Calculated properties

Within RPBE//r2SCAN+rVV10, the reaction SiH4(g) + H* → SiH3* + H2(g) (exchange with a surface group; the molecule's Si atom gives one of its own H atoms to the leaving group, and takes the surface's) at a surface Si atom on H-passivated Si(001)-(2×1) with +1.5% biaxial in-plane strain (surface supercell of 2.44 nm²) (remark: not checked against measurements) is found to have a precursor-state adsorption energy before reaction (negative = bound) of 0.17 eV, an energy of the separated products relative to the separated reactants of 0.01 eV, a reaction energy from separated reactants to adsorbed products, before desorption of 0.07 eV and a product desorption energy of -0.06 eV. The reaction GeH4(g) → GeH3* + H* (dissociative adsorption; GeH3 goes to the Al rest atom and H to the Al adatom) at an adatom and the nearest rest atom (bare Al and bare Al) on clean AlN(0001) surface with aluminum adatoms in a (2×2) arrangement (surface supercell of 1.00 nm²) was studied in ωB97M-V//r2SCAN+rVV10 (remark: not checked against measurements), where its precursor-state adsorption energy before reaction (negative = bound) equals -0.61 eV. Within HSE06-D3(BJ)//r2SCAN+rVV10, the etch step (*O)3SiF + MeOH(g) → (*O)2SiF(OCH3) + *OH (MeOH breaking the Si-O back bond) on amorphous SiO2 with a surface OH density of 4.1 nm⁻² (central Si with r(Si–F) = 1.58 Å and r(Si–O) = 1.60, 1.61, 1.63 Å before reaction, scissile bond 1.63 Å, A_cell = 1.45 nm²) (remark: not checked against measurements; one patch of a glass that a learned potential made; one site of one small amorphous model; the reference surface relaxed to a lower form; the surface is metastable, as it has a lower form) is found to have an adsorption energy of the pre-reaction complex (negative if exothermic) of -0.61 eV and a reaction energy ΔEr (product relative to isolated reactants) of -1.12 eV. The reaction AlCl3(g) + H* → AlCl2* + HCl(g) (exchange with a surface group; the molecule's Cl atom bonds to the surface group's H atom, and the rest of the molecule stays on the surface) at a surface Ga atom on GaN(0001) surface with hydrogen adatoms (fractional H surface coverage 0.75, slab supercell with 1.05 nm² surface area per side) was studied in ωB97M-V//r2SCAN+rVV10 (remark: not checked against measurements), where its precursor-state adsorption energy before reaction (negative = bound) equals -1.65 eV, its energy of the separated products relative to the separated reactants equals 0.02 eV, its reaction energy from separated reactants to adsorbed products, before desorption equals -0.68 eV and its product desorption energy equals 0.70 eV. Within rev-vdW-DF2//r2SCAN+rVV10, the etch step HF(g) → F (on 1 Hf) + H (on 1 O) (HF splitting its H-F bond, starting over Hf and O) on amorphous HfO2 with an OH coverage of 6.7 nm⁻² (cell area 1.19 nm²) (remark: not checked against measurements; one patch of a glass that a learned potential made) is found to have an adsorption energy of the unreacted molecule (negative = exothermic) of -0.82 eV and a ΔE from the separated reactants to the product of -0.89 eV. Within r2SCAN+rVV10, the reaction Si2H6(g) → SiH3* + SiH3* (dissociative adsorption) at the two atoms of one dimer (bare Si and bare Si) on otherwise H-covered Si(001)-2×1, with one C atom in the nearest like top site that isn't bonded to the site (2.36 nm² cell) (remark: not checked against measurements) is found to have a precursor-state adsorption energy before reaction (negative = bound) of -0.43 eV and a ΔE_rxn from the separated reactants to the product of -2.64 eV. The etch step (*Si)Ge(OH)3 + H2O(g) → *SiH + Ge(OH)4(g) (H2O breaking the last Ge-Si back bond; once the site has reacted with 2 H2O) on (2×1)-reconstructed Si0.5Ge0.5(100) surface with each dimer atom terminated by one hydrogen atom (Ge center with bond distances of 1.78, 1.79 and 1.80 Å to O and 2.39 Å to Si before reaction, 2.39 Å bond cleaved, 1.22 nm² simulation cell) was studied in HSE06-D3(BJ)//r2SCAN+rVV10 with a CCSD(T) cluster correction (remark: not checked against measurements; one random arrangement of the alloy), where its adsorption energy of the pre-reaction complex (negative if exothermic) equals -0.40 eV. Within rev-vdW-DF2//r2SCAN+rVV10, the etch step HCl(g) → Cl (on 1 Ti) + H (on 1 Si and 1 Ti) (HCl breaking its H-Cl bond) on bare C54-TiSi2(001) (1.57 nm² cell) (remark: not checked against measurements; the surface is metastable, as it has a lower form) is found to have an adsorption energy of the unreacted molecule (negative = exothermic) of -0.51 eV and a ΔE from the separated reactants to the product of -1.92 eV. Within ωB97M-V//r2SCAN+rVV10, the reaction O-H* + Hf(NMe2)4 → O-Hf(NMe2)3* + HNMe2 (first ligand exchange) on OH/NH-terminated β-Si3N4(0001) (6.0 OH nm⁻², 6.0 NH nm⁻²) (surface supercell of 1.50 nm²) (remark: not checked against measurements) is found to have a precursor-state adsorption energy before reaction (negative = bound) of -0.95 eV, an energy of the separated products relative to the separated reactants of -1.64 eV, a reaction energy from separated reactants to adsorbed products, before desorption of -2.10 eV and a product desorption energy of 0.46 eV. Within RPBE//r2SCAN+rVV10, the etch step SF6(g) → F (on 3 Mo) + SF5 (near the surface, with no covalent bond to it), where the SF5 is held as an anion (SF6 breaking its S-F bond) on monolayer MoS2, with one top S in 16 missing (in-plane cell area of 1.40 nm²) (remark: not checked against measurements) is found to have an adsorption energy of the pre-reaction complex (negative if exothermic) of 0.14 eV and a reaction energy ΔEr (product relative to isolated reactants) of -0.36 eV. The ligand transfer F* + SiBr4 → Br* + SiFBr3, which hands Br to the added Al atom (originally bonded to 5 F) on α-AlF3(01-12) with one added AlF3 unit (1.92 nm² cell) was studied in rev-vdW-DF2//r2SCAN+rVV10 (remark: not checked against measurements), where its adsorption energy of the unreacted molecule (negative = exothermic) equals -0.57 eV, its reaction energy from the separated reactants to the adsorbed products, before desorption equals -0.33 eV and its reaction energy from the separated reactants to the separated products, in the surface's lowest form found equals -0.12 eV. Within rev-vdW-DF2//r2SCAN+rVV10, the etch step *Mo + *OH + HCl(g) → *Mo-Cl + H2O(g) (HCl turning OH into H2O; once the site has reacted with 1 HCl) on Mo(110), with half a layer of O in threefold hollows (2×1) (cell area 1.12 nm²) (remark: not checked against measurements) is found to have an adsorption energy of the unreacted molecule (negative = exothermic) of -0.44 eV, a ΔE (separated reactants → separated products) of -0.30 eV, a reaction energy from the separated reactants to the separated products, at the best site found of -0.54 eV and a reaction energy from the separated reactants to the adsorbed products, before desorption of -1.00 eV.